Simulation summary

Within LDA, an atomically thin sheet of Br4Cr4OS3 is found to have a max. atomic spin moment ms of 2.864 μB and a mixing energy relative to isostructural CrSBr and CrOBr sheets of 73.34 meV per atom.
Within PBEsol, a (001)-oriented surface of rutile molybdenum dioxide (slab thickness = 5.4 Å) is found to have a specific surface energy of 1.40 J m-2.
rhombohedral BFO [No. 161] was studied in PBEsol (remark: not the ground state; doubtful), where its near-Fermi-level density of states (DOS, window half-width ≈ 0.4 eV) equals 0.512 states/eV per atom and its DOS spin polarization near EF equals -40.50 %.
As3Co4S4Sb [No. 146] was studied in PET-OMat-S+D3(BJ) (machine-learned potential), where its B0 equals 144 GPa.
Within PBE, the (10-10) surface of Hf3CN2 [P-3m1] (11.0 Å film) is found to have a calculated band gap of 0.00 eV.
A neutral Li vacancy in antifluorite Li2S [Fm-3m] (48-atom cell) was studied in PBEsol, where its calculated width of the largest electronic gap close to EF equals 3.282 eV and its calculated E_gap (HOMO-LUMO) equals 0.000 eV.
Within r²SCAN, Al2GaSiSr [No. 164] is found to have a near-Fermi-level density of states (DOS, window half-width ≈ 0.4 eV) of 0.295 states/eV per atom.
Within revPBE+D3(BJ), an atomically thin sheet of tetragonal barium tetrafluorostannate (2L) is found to have a valence band maximum below the vacuum level of 5.54 eV.
Within PBEsol, the (100) surface of RuCoGeSi [P21] (9.3 Å film) is found to have a near-Fermi-level density of states (DOS, window half-width ≈ 0.2 eV) of 0.593 states/eV per atom and a max. atomic spin moment ms of 0.002 μB.
Within PBEsol, a tellurium substitutional on selenium (TeSe) (site 1 of 3) in aluminium selenide [No. 9] (1 out of 18) is found to have a substitution energy of 0.87 eV.
Within HSE06@PBE, a (110)-oriented surface of gallium(III) arsenide (slab thickness = 16.3 Å) is found to have a valence band maximum below the vacuum level of 5.25 eV. Measurements on it find an ionisation energy of 5.5 eV (zinc blende, single crystal, (110) face, cleaved in UHV).
Ge3Si5 [P1] was studied in PBEsol, where its a-axis lattice constant equals 3.906 Å, its unit-cell edge length b equals 6.398 Å and its length of lattice vector c equals 7.360 Å.
Within LDA, monoclinic GeP [C2/m] is found to have an electron effective mass of 0.40 m₀.
A (110)-oriented surface of FeNi2Pt [No. 47] (slab thickness = 8.4 Å) was studied in SevenNet-l3i5 (machine-learned potential), where its specific surface energy equals 1.86 J m-2.
Within LDA, O8Ta2VW [No. 10] is found to have a density of 9.281 g cm⁻³, a mean NN distance of 1.960 Å, an a-axis lattice constant of 4.784 Å, a unit-cell edge length b of 2.835 Å, a length of lattice vector c of 9.561 Å and a β (conventional cell) of 90.30 degrees.
The (11-20) surface of CdZnSSe [P3m1] (4.0 Å film) was studied in PBEsol, where its CBM depth below vacuum equals 3.58 eV.
Br5ClK2W [No. 107] was studied in r²SCAN (remark: doubtful), where its near-Fermi-level density of states (DOS, window half-width ≈ 0.4 eV) equals 0.745 states/eV per atom.
Br3CaMgPSn [No. 47] was studied in r²SCAN, where its V/N equals 27.7 Å3/atom.
Within LDA, a phosphorus substitutional on tin (PSn) in Ge3Sn [No. 156] (with 25% phosphorus) is found to have a near-Fermi-level density of states (DOS, window half-width ≈ 0.4 eV) of 0.229 states/eV per atom.
An atomically thin sheet of platinum(IV) sulfide was studied in HSE03, where its CBM depth below vacuum equals 4.39 eV.
Within PET-OMat-S (machine-learned potential), Y substituting for Ba in Ba3Ac [P63/mmc] (1 in 18) is found to have a substitution energy of 0.48 eV.
Ag3Ir [No. 221] was studied in LAK, where its ΔEf equals 0.42 eV/atom.
S4TaW [No. 8] was studied in PBE+D3(BJ), where its V/N equals 17.9 Å3/atom.
Within PBEsol, C6HfMoTa2W2 [No. 6] (remark: doubtful: the cell and its end members may not have kept one structure) is found to have an alloy formation enthalpy from the Pm parent compounds HfTa2Mo3C6 and HfTa2W3C6 of 0.307 meV per atom.
Within r²SCAN+D3(BJ)-ATM, an atomically thin sheet of MoNbSe4 [No. 51] (layer count 1) is found to have a cleaving energy of 0.35 J m-2.
Within PBE, a neutral oxygen vacancy defect (VO) (3-fold site) in HfO8SiZr2 [No. 82] (24-atom supercell, referenced to the pure elements) is found to have a defect formation enthalpy ΔHf of 6.07 eV.
Cl6CsRbScTl [No. 216] was studied in PET-OMat-S+D3(BJ) (machine-learned potential), where its ΔEf equals -2.14 eV/atom.
Within PBE, a (0001)-oriented surface of quartz (silicon dioxide) [No. 154] (slab thickness = 5.5 Å) is found to have a valence band maximum below the vacuum level of 8.25 eV. When SiO2 (amorphous) is measured, the ionisation energy is 9.4 eV.
Within PW91, CdI2-type magnesium iodide [No. 164] is found to have a reciprocal of the direction-averaged inverse hole effective mass of 0.723 m₀.
Within PBEsol, a scandium substitutional on lutetium (ScLu) in In3Lu [No. 221] (1 out of 8) is found to have an a-axis lattice constant of 4.512 Å, a ⟨d⟩ from the doped site to its 12 NNs of 3.168 Å and a ΔV_atom/V_atom of -0.547 %.
Within PBEsol, gamma-Si3N4 [Fd-3m] is found to have a density of 4.009 g cm⁻³, a mean NN distance of 1.807 Å, an a-axis lattice constant of 7.746 Å and a Si–neighbour distance averaged over the 4 closest atoms of 1.846 Å. Measurements on it find a density of 4 g/cm³ (cubic spinel, X-ray density, X-ray diffraction) and a = 7.738 Å (spinel-type high-pressure modification).
A (001)-oriented surface of zinc metastannate [No. 12] (slab thickness = 5.9 Å) was studied in PBEsol, where its CBM depth below vacuum equals 5.72 eV.